Simulation summary

rock salt hafnium carbide was studied in PBEsol, where its density of states N(E) averaged over approximately E_F ± 0.4 eV equals 0.135 states/eV per atom.